Computed values

BiTe (P-3m1); rVV10; elastic stiffness constant C44 26.22 GPa; Poisson's ratio (Hill) 0.266